Calculated properties

Task: estimate the r²SCAN+rVV10 result for HfCp(NMe2)3 adsorbed on bare Ni(111) (coverage 1.20 per nm², intact) (remark: partly dissociated, with a bond stretched by over 18%).
Answer: shortest bond length between an Hf atom of the adsorbate and an Ni atom of the surface 2.63 Å, shortest bond length between an C atom of the adsorbate and an Ni atom of the surface 1.98 Å, shortest bond length between an N atom of the adsorbate and an Ni atom of the surface 2.08 Å, largest Hf-C bond length change upon adsorption 2.634 Å, largest Hf-N bond length change upon adsorption 0.101 Å and largest C-C bond length change, adsorbed minus free molecule 0.054 Å